Calculated properties

We ran AMSET without the carriers' screening of phonons (r²SCAN's bands fitted to HSE06's, with spin-orbit coupling) on ordered KAs0.5P0.5 (P212121) (temperature: 600, bands: hse06, carriers: electrons, doping: 19) and found that its μ_e (AMSET, 600 K) is 9 cm²/Vs, its μ_e (AMSET, 600 K, second-best axis) is 6 cm²/Vs, its Fröhlich scattering fraction for electrons in the impurity-free crystal at 600 K is 97 %, its polar optical phonon scattering rate of electrons in the pure crystal at 600 K is 311.0 per ps, its AMSET carrier mobility at an n-type doping level of 10¹⁹ cm⁻³ and T = 600 K is 8 cm²/Vs and its n-type electrical conductivity from AMSET at a carrier density of 10¹⁹ cm⁻³ and T = 600 K is 13 S/cm.
We ran AMSET without the carriers' screening of phonons (r²SCAN's bands fitted to HSE06's, with spin-orbit coupling) on Bi2Se2S (Pnma) and found that its μ_e (AMSET, 600 K) is 22 cm²/Vs, its maximum n-type power factor at 600 K (AMSET) is 4.8 μW/(cm K²), its Seebeck coefficient calculated with AMSET at 600 K and an electron concentration of 10¹⁹ cm⁻³ is -302 μV/K, its peak n-type ZT at 600 K with an assumed lattice thermal conductivity is 0.25, its μ_e (AMSET, 600 K, second-best axis) is 20 cm²/Vs and its polar optical phonon scattering rate of electrons in the pure crystal at 600 K is 176.1 per ps.
We ran AMSET without the carriers' screening of phonons (r²SCAN's bands fitted to HSE06's, with spin-orbit coupling) on intermetallic Sr2Sn (Pnma) (temperature: 600, bands: hse06, carriers: electrons, doping: 19) and found that its μ_e (AMSET, 600 K) is 61 cm²/Vs, its μ_e (AMSET, 600 K, second-best axis) is 31 cm²/Vs, its Fröhlich scattering fraction for electrons in the impurity-free crystal at 600 K is 97 %, its polar optical phonon scattering rate of electrons in the pure crystal at 600 K is 94.0 per ps, its AMSET carrier mobility at an n-type doping level of 10¹⁹ cm⁻³ and T = 600 K is 54 cm²/Vs and its n-type electrical conductivity from AMSET at a carrier density of 10¹⁹ cm⁻³ and T = 600 K is 86 S/cm.
We ran AMSET without the carriers' screening of phonons (r²SCAN's bands fitted to HSE06's, with spin-orbit coupling) on GeHgTe4Zn (I-4) (temperature: 600, bands: hse06, carriers: electrons, doping: 19) and found that its μ_e (AMSET, 600 K) is 76 cm²/Vs, its μ_e (AMSET, 600 K, second-best axis) is 76 cm²/Vs, its Fröhlich scattering fraction for electrons in the impurity-free crystal at 600 K is 90 %, its polar optical phonon scattering rate of electrons in the pure crystal at 600 K is 64.8 per ps, its AMSET carrier mobility at an n-type doping level of 10¹⁹ cm⁻³ and T = 600 K is 61 cm²/Vs and its n-type electrical conductivity from AMSET at a carrier density of 10¹⁹ cm⁻³ and T = 600 K is 97 S/cm.
We ran AMSET without the carriers' screening of phonons (r²SCAN's bands fitted to HSE06's, with spin-orbit coupling) on sodium aluminum bismuth antimonide (NaAlBiSb3) (Pnma) (temperature: 600, bands: hse06, carriers: electrons, doping: 19) and found that its μ_e (AMSET, 600 K) is 68 cm²/Vs, its μ_e (AMSET, 600 K, second-best axis) is 87 cm²/Vs, its Fröhlich scattering fraction for electrons in the impurity-free crystal at 600 K is 84 %, its polar optical phonon scattering rate of electrons in the pure crystal at 600 K is 52.6 per ps, its AMSET carrier mobility at an n-type doping level of 10¹⁹ cm⁻³ and T = 600 K is 59 cm²/Vs and its n-type electrical conductivity from AMSET at a carrier density of 10¹⁹ cm⁻³ and T = 600 K is 107 S/cm.
We ran AMSET without the carriers' screening of phonons (r²SCAN's bands fitted to HSE06's, with spin-orbit coupling) on BaHfS3 (Pnma) (temperature: 600, bands: hse06, carriers: electrons, doping: 19) and found that its μ_e (AMSET, 600 K) is 14 cm²/Vs, its μ_e (AMSET, 600 K, second-best axis) is 13 cm²/Vs, its Fröhlich scattering fraction for electrons in the impurity-free crystal at 600 K is 99 %, its polar optical phonon scattering rate of electrons in the pure crystal at 600 K is 286.3 per ps, its AMSET carrier mobility at an n-type doping level of 10¹⁹ cm⁻³ and T = 600 K is 14 cm²/Vs and its n-type electrical conductivity from AMSET at a carrier density of 10¹⁹ cm⁻³ and T = 600 K is 22 S/cm.
We ran AMSET without the carriers' screening of phonons (r²SCAN's bands fitted to HSE06's, with spin-orbit coupling) on BaThP2 (R-3m) (temperature: 600, bands: hse06, carriers: electrons, doping: 19) and found that its μ_e (AMSET, 600 K) is 44 cm²/Vs, its μ_e (AMSET, 600 K, second-best axis) is 44 cm²/Vs, its Fröhlich scattering fraction for electrons in the impurity-free crystal at 600 K is 97 %, its polar optical phonon scattering rate of electrons in the pure crystal at 600 K is 129.6 per ps, its AMSET carrier mobility at an n-type doping level of 10¹⁹ cm⁻³ and T = 600 K is 41 cm²/Vs and its n-type electrical conductivity from AMSET at a carrier density of 10¹⁹ cm⁻³ and T = 600 K is 66 S/cm.
When lanthanum cobalt tin antimonide (LaCo4Sn3Sb9) (R3) (temperature: 600, bands: hse06, carriers: electrons, doping: 19) is calculated with AMSET without the carriers' screening of phonons (r²SCAN's bands fitted to HSE06's, with spin-orbit coupling), the μ_e (AMSET, 600 K) is 44 cm²/Vs, the μ_e (AMSET, 600 K, second-best axis) is 45 cm²/Vs, the Fröhlich scattering fraction for electrons in the impurity-free crystal at 600 K is 94 %, the polar optical phonon scattering rate of electrons in the pure crystal at 600 K is 51.9 per ps, the AMSET carrier mobility at an n-type doping level of 10¹⁹ cm⁻³ and T = 600 K is 41 cm²/Vs and the n-type electrical conductivity from AMSET at a carrier density of 10¹⁹ cm⁻³ and T = 600 K is 68 S/cm.